Calculated properties

With hybrid DFT (HSE06), we obtain for tetragonal Ca$_{4}$AsTe$_{2}$Cl (space group #139) a calculated band gap of 2.35 eV.
Calculations on tetragonal dihafnium silicide (Hf$_{2}$Si) (space group #140) (-1.2% (001) biaxial strain) with DFT (PBEsol) yield a lowest ω$_{opt}$(Γ) (< 0 if imaginary) of 109.5 cm^-1.
Calculations on monoclinic BaSiP$_{2}$O$_{8}$ (space group #12) (pressure: 1.5 GPa) with hybrid DFT (HSE06) yield a calculated band gap of 7.50 eV.
Calculations on monoclinic CdZn$_{5}$STe$_{4}$Se (space group #8) with rev-vdW-DF2 yield an alloy formation enthalpy from the Cm parent compounds CdZn$_{5}$SSe$_{5}$ and CdZn$_{5}$STe$_{5}$ of 10.34 meV atom⁻¹.
Calculations on TaAl2 (space group P4/mmm) with PET-OMat-S (machine-learned potential) yield an ω$_{max}$(Γ) of the simulation cell of 333.1 cm^-1.
With Tersoff (force field), we obtain for trigonal Ge$_{2}$Si (space group #164) (+1.5% (0001) biaxial strain) a cell volume per atom of 22.2 Å³/atom.
Calculations on hexagonal CrPt$_{5}$ (space group #189) with DFT (r2SCAN) (remark: not the ground state; without LO-TO splitting) yield a highest Γ-point phonon frequency of 193 cm^-1.
With EV93, we obtain for rhombohedral MgAl$_{2}$GeO$_{6}$ (space group #146) an electron band mass of 0.42 mₑ.
With GLLB-SC, we obtain for rhombohedral Pb$_{2}$SBr$_{2}$ (space group #166) a hole effective mass m$_{h}$* harmonically averaged over directions of 0.531 mₑ.
Calculations on rhombohedral Li$_{7}$TaO$_{6}$ (space group #146) (-1.5% (11-20) biaxial strain) with DFT (PBEsol) yield a strain energy per atom of 2.425 meV atom⁻¹ and a mean in-plane stress (negative in compression) of -2.840 GPa.
With hybrid DFT (HSE06), we obtain for rhombohedral NaBi$_{2}$TaO$_{6}$ (space group #146) (+3% (10-10) biaxial strain) a calculated band gap of 4.11 eV.
With DFT (r2SCAN), we obtain for inverse Heusler Fe2CoSi (space group F-43m) (-0.75% biaxial strain in the (001) plane) a density of electronic states g(E) within roughly 0.2 eV on either side of the Fermi level of 0.501 states/eV per atom, an average band velocity magnitude at E$_{F}$ of 3.921 10⁵ m/s, a spin polarisation near the Fermi level of -4.07 %, a maximum site-projected spin moment of 2.825 μB, a strain energy per atom of 0.833 meV atom⁻¹ and a mean in-plane stress (negative in compression) of -1.935 GPa.